Calculated properties

According to r²SCAN+rVV10//rev-vdW-DF2, Cp-covered Si-terminated Mo5Si3(110) (cell cross-section 1.68 nm^2) (remark: not checked against measurements) has a ΔEf per adsorbate at 0.6 nm^-2 vs. CH4(g) and H2(g), mean of 5.90 eV, a ΔEf per adsorbate at 1.2 nm^-2 vs. CH4(g) and H2(g), mean of 5.89 eV, a ΔEf per adsorbate at 1.8 nm^-2 vs. CH4(g) and H2(g), mean of 5.90 eV, a ΔEf per adsorbate at 2.4 nm^-2 vs. CH4(g) and H2(g), mean of 5.95 eV, a ΔEf per adsorbate at 3.0 nm^-2 vs. CH4(g) and H2(g), mean of 6.06 eV and a ΔEf per adsorbate at 3.6 nm^-2 vs. CH4(g) and H2(g), mean of 6.12 eV.
At the HSE06 on r²SCAN geometries level, a Zn atom (with a share of the trapped electrons; neighbours O at 2.02, 2.04 and 2.08 Å; nearest metal Ga at 2.56 Å; 1.73 Å from the defect) at an O vacancy (charge 0; the missing O was bonded to 1 Ga and 2 Zn; nearest metals Ga at 1.5 Å, Zn at 1.7 Å, Zn at 2.2 Å, Zn at 3.1 Å and Zn at 3.2 Å) in In-Ga-Zn oxide (amorphous, 1:1:4 metal atomic ratio) (remark: such values missed their lab check; a learned potential made the glass) shows a zinc-67 quadrupolar coupling C_Q of 12.6 MHz and a η (EFG) of 0.60.